Computed values

* the reaction (CH3)2NNH2* → CH3N(CH2)NH2* + H* on Rh(111) precovered with 7.9 NH per nm², 1.01 nm² cell: harmonic transition-state theory on rev-vdW-DF2 (remark: this method missed its lab check on clean surfaces' barriers; the barrier may be too high, as the path starts above the reactants' lowest state; may be too fast, as any rise to the separated fragments isn't counted) log10 of the forward rate coefficient in s⁻¹ at 200 °C -0.3, log10 of the forward rate coefficient in s⁻¹ at 300 °C 1.9, log10 of the forward rate coefficient in s⁻¹ at 400 °C 3.5, common logarithm of the reaction probability per surface collision from the gas phase at 300 °C, layer blocking not included -9.3
* ScF3(100) (6-fold coordinated site), reaction Sc* + PMe3(g) → Sc(PMe3)* at a top Sc atom (originally bonded to 6 F), 1.62 nm² surface cell: r²SCAN+rVV10 (remark: not checked against measurements; a state may be metastable) reaction energy for uptake of the ligand -1.24 eV
* InAl3P4 (P-43m), La at the In position, atomically ordered alloy: HSE06 (remark: less sure for a partly filled d or f shell; a charge may not be stable; the host's gap may be too narrow) trap level E_t − E_v (+/0) 0.08 eV, donor ionization energy (+/0) 2.33 eV
* amorphous gallium-zinc oxide (1:2 Ga:Zn), Zn atom (bonded to 4 O at 1.91 to 2.07 Å), defect-free quenched configuration #3: HSE06 on r²SCAN geometries (remark: such values missed their lab check; a learned potential made the glass; the sign means little, as η is near 1) ⁶⁷Zn quadrupole coupling C_Q (eQV_zz/h) -25.4 MHz
* monoclinic HfO2 (P2_1/c), Cu–Mg defect pair (Cu_{i}–Mg_{Hf}), charge -3, atom: Cu with 4 O at 1.94 to 2.49 Å, 1 Mg at 2.53 Å and 3 Hf at 2.56 to 2.75 Å, part of the defect: r²SCAN ΔSCF (remark: such values missed their lab check, which had only other elements) Cu 2p core-level shift with respect to Cu_Hf in the -3 charge state 1.71 eV, Cu 2p initial-state CLS vs. Cu_Hf (q = -3) 2.37 eV, Cu 2p XPS shift due to final-state effects (referenced to copper substituting for hafnium in the -3 charge state) -0.66 eV
* reduced-density amorphous InGaZnO4 (ρ = 5.53 g cm⁻³), O atom (of those within 4 Å) whose 1s level changes most at an O vacancy (charge +2): LAK ΔSCF on r²SCAN geometries (remark: not checked against measurements; a learned potential made the glass; without the cell's charged background, about 0.2 eV higher per unit of positive charge; some sites include a lasting rearrangement of the glass) mean shift in O 1s core-electron binding energy (ΔCEBE) across 33 sites, measured from the oxygen average in the defect-free film 0.46 eV, O 1s BE shift vs. the defect-free film's O mean (lowest of 33 sites) -0.92 eV, O 1s BE shift vs. the defect-free film's O mean (highest of 33 sites) 1.55 eV, average O 1s BE shift for the 3 sites with 1 Ga and 3 Zn nearest neighbors (vs. the O mean in the defect-free film) 0.77 eV
* α-quartz GeO2 (P3_121), Gd at the Ge position: r2SCAN unpaired electron count excluding 4f shells at charge +3 0.0, unpaired electron count excluding 4f shells at charge +2 1, unpaired electron count excluding 4f shells at charge 0 1, unpaired electron count excluding 4f shells at charge -1 0.0
* gas-phase reaction CH3CH2NH2 → C2H4 + NH3: r²SCAN-D4//PBE0-D3(BJ) ΔH_rxn at 298 K 65.9 kJ mol⁻¹
* Ru(Me-amd)2(CO)2 adsorbed on Ru(10-15) precovered with 5.9 O per nm², 1.69 nm² cell, Me-amd: N,N'-dimethylacetamidinate: RPBE//rev-vdW-DF2 (remark: the same calculation in rev-vdW-DF2 missed its lab check on clean surfaces; the layer rearranges into a higher form than its reference, and a lower one may exist; an adsorbed state may be short-lived; the search may have missed a lower arrangement of the layer; it binds differently on the clean surface) adsorption energy difference from the bare surface (positive if weaker) 2.29 eV
* stepped Si(001)-(2×1) with rebonded SB steps, H-terminated except at the reaction site, reaction In(CH3)3(g) → In(CH3)2* + CH3* (dissociative adsorption) at two neighbouring rebonded atoms at a step's foot (bare Si and bare Si), 4.73 nm² surface cell: HSE06-D3(BJ)//r²SCAN+rVV10 (remark: not checked against measurements) reactant adsorption energy (negative if bound) -0.88 eV, reaction energy ΔE, separated reactants → product -3.45 eV
* 4H-SiC (space group P6₃mc) in which Mn replaces 2.78% of the Si atoms (1.3×10²¹ cm⁻³), ordered neutral k-site dopants, 4 C neighbors, undoped-host lattice (r2SCAN), site sym. 3m, w/o SOC: TASK on r²SCAN geometries (remark: not checked against measurements; another form is close in energy, and other methods may prefer it) doping-induced energy shift of the lowest sublevel of the split minority-spin conduction band minimum -0.178 eV, spectral weight w of the lowest-lying sublevel of the minority-spin conduction-band edge 53 %, energy of the second-lowest minority-spin CBM-derived level relative to the undoped CBM 0.131 eV, CBM spectral weight in the second lowest of its split levels (minority spin) 33 %
* diamond-cubic Ge (Fd-3m), C on Ge's site next to a vacancy of Ge, at the measured lattice, charge -2, spin 1, about Cs symmetry, nucleus: Ge with 4 Ge at 2.44 to 2.48 Å, 3.55 Å from the atom with the most spin: PBEsol on HSE06 geometries site spin magnetisation (Voronoi-cell integration) 0.031 electrons
* Si(001)–SiO2 interface, O atom (bonded to 2 Si at 1.62 to 1.65 Å with an angle of 129°; 1.5 Å from the defect's centre; 1.9 Å into the amorphous SiO2 from the interface) at a regular Si-Si bond with added 2 H (charge 0; 1.2 Å into the amorphous SiO2 from the interface) in a stack: HSE06 ΔSCF (remark: atoms' shifts narrowly missed their lab check; one small model of the interface) O 1s core-level shift with respect to the mean binding energy in the interior of a-SiO2 without the defect -0.43 eV
* amorphous indium-gallium oxide (1:1 In:Ga), Ga atom (neighbours O at 1.81, 1.87, 1.99 and 2.08 Å; H at 1.59 Å; nearest metal Ga at 3.04 Å; 1.58 Å from the defect) at an O vacancy with one H 3.2 Å away (charge -1; as H on metal; the missing O was bonded to 3 In and 1 Ga; the metals nearest to the vacant site are Ga at 1.7 Å, In at 1.8 Å, In at 2.5 Å, Ga at 3.6 Å and Ga at 3.7 Å): r²SCAN ΔSCF (remark: not checked against measurements; a learned potential made the glass; metals trap two of the electrons, and in HSE06 such forms are almost never as stable as charge +1; without the cell's charged background, about 0.2 eV higher per unit of positive charge) Ga 2p chemical shift in binding energy, referenced to the average of all Ga sites in the defect-free film -0.16 eV
* zero-bias MIM junction of FE Hf0.5Zr0.5O2(001) (Pca2_1) with Ir(111) on both sides, film thickness 8 cation planes, chemically ordered alloy, face-centered cubic iridium strained in-plane to match the film, atomically sharp interfaces, single-domain state, P measured from cubic fluorite: TASK on r²SCAN+rVV10 geometries (remark: the same calculation in HSE06 missed its lab check; the electrode is strained by up to 6.7%) p-type Schottky barrier with polarisation pointing towards the interface 1.67 eV
* zinc-blende SiGe (F-43m), Fe on Si's site, an ordered alloy, in its lowest form at each charge: HSE06 (remark: the spin is unsure; not checked against measurements) algebraically smallest eigenvalue of P_ij, the elastic dipole tensor, in the 0 charge state (positive if the crystal expands) -3.4 eV, median of the three elastic dipole tensor eigenvalues for the defect with charge 0 (positive when the crystal tends to expand) 4.4 eV, largest principal value of the elastic dipole tensor in charge state 0 (positive for lattice expansion) 4.4 eV
* Mo3Si (Pm-3n), vacancy-mediated Sn diffusion, on the Mo sublattice, in a pair with one Mo vacancy: optB86b-vdW on r²SCAN geometries (remark: the same calculation in r2SCAN missed its lab check; an upper bound) extrinsic diffusion activation energy (fixed vacancy concentration) 1.72 eV
* the reaction N2H4* → NH2NH* + H* on Ir(111) precovered with 1.9 hfac per nm², 1.61 nm² cell, hfac: hexafluoroacetylacetonate: RPBE//rev-vdW-DF2 (remark: not checked against measurements) reaction energy relative to isolated adsorbed species, without coadsorbate interactions -0.12 eV
* WO2Cl2* → WO2Cl* + Cl* on O-precovered, Si-terminated tetragonal WSi2(112) (12.9 O/nm²), surface cell area 1.24 nm²: r²SCAN+rVV10//rev-vdW-DF2 (remark: the same calculation in rev-vdW-DF2 missed its lab check on clean surfaces' barriers; the surface itself rearranges; may include a further rebuilding of the surface; it binds differently on the clean surface) ΔE_TS relative to the clean surface (gas-phase reference for both) 2.33 eV
* beta-Ga2O3, Zn–Mg defect pair (Zn_{Ga}–Mg_{Ga}), charge -1, spin 1/2, on the Ga site with 4 O at a mean 1.84 Å and the Ga site with 6 O at a mean 2.00 Å, about C1 symmetry, nucleus: Ga with 4 O at 1.83 to 1.86 Å, 3.3 Å from the atom with the most spin: DD-PBE0 on HSE06 geometries (remark: the isotropic part lacks core polarization) A_iso(⁶⁹Ga) -14.7 MHz, dipolar hyperfine coupling T(⁶⁹Ga) (A∥ = A_iso + 2T) 0.49 MHz
* bare tetragonal SrTiO3(001), SrO-ended, recoil ejection of O from the surface, kick along the outward normal to the O atom, which has 1 O-Ti and 4 O-Sr bonds to the surface and is outermost, 1.21 nm² cell at 0 K: r²SCAN+rVV10 on r²SCAN geometries (remark: not checked against measurements) unrelaxed removal energy of neutral O (all atoms fixed) 8.76 eV
* adsorbate-free In2O3(111) in the bixbyite structure, C atom (in CHO2; bonded to H and 2 O) of reacted HCOOH (split into CHO2 (on In) and H (on O)), surface coverage 0.56 nm⁻²: HSE06 ΔSCF on r²SCAN+rVV10 geometries (remark: other products may be lower; less sure, as electrons probably drifted into a level that the hole pulls down) E_B(C 1s) (adsorbate-free surface E_vac = 0, calibrated to one experimental line) 294.19 eV
* TaF5 adsorbed on Al-terminated Al3Ta(110) precovered with 15.1 F per nm², surface cell area 1.4 nm²: rev-vdW-DF2 (remark: the surface itself rearranges; the layer rearranges into a lower form than its reference; an adsorbed state may be short-lived; the layer has a lower arrangement that the search missed; the search may have missed a lower arrangement of the layer; may include a further rebuilding of the surface) maximum Ta-F bond length within the adsorbate 1.89 Å
* 4H-SiC, Si–Si defect pair (Si_{C}–Si_{C}), 4H polytype, charge state 0, at the C site with 4 Si neighbors at 1.89 Å and the C site with 4 Si neighbors at 1.88–1.90 Å: r2SCAN (remark: such values missed their lab check; the frozen core may make Si's shifts 10 to 20% too large) initial-state Si 2p core-level binding energy shift relative to the pristine crystal for an atom 3.5 Å from the defect center -0.54 eV